Computed values

Q: What does r2SCAN give for interstitial Ni in zinc-blende AlAs (space group F-43m)?
A: The distance from the Ni atom to its nearest neighbour, As (charge +1) is 2.35 Å.

Task: estimate the r2SCAN+rVV10 result for a Ni-for-In substitution (Ni_In) in ordered In₀.₇₅Al₀.₂₅As (space group P-43m, cubic) (chemically ordered alloy).
Answer: distance from the Ni atom to its nearest neighbour, As (charge 0) 2.36 Å, displacement of the Ni atom from the lattice site (charge 0) 0.01 Å, distance from the Ni atom to its nearest neighbour, As (charge -1) 2.35 Å and displacement of the Ni atom from the lattice site (charge -1) 0.15 Å

Q: What does DD-RSH-CAM give for a Ni interstitial (Niᵢ) in zinc blende gallium monoarsenide?
A: The distance from the Ni atom to its nearest neighbour, As (charge +2) is 2.48 Å and the distance from the Ni atom to its nearest neighbour, As (charge +1) is 2.40 Å.

Q: What does DD-RSH-CAM give for a Ni-for-B substitution (Ni_B) in cubic boron monoarsenide?
A: The distance from the Ni atom to its nearest neighbour, As (charge +1) is 2.26 Å, the displacement of the Ni atom from the lattice site (charge +1) is 0.14 Å, the distance from the Ni atom to its nearest neighbour, As (charge 0) is 2.23 Å, the displacement of the Ni atom from the lattice site (charge 0) is 0.17 Å, the distance from the Ni atom to its nearest neighbour, As (charge -1) is 2.23 Å and the displacement of the Ni atom from the lattice site (charge -1) is 0.16 Å.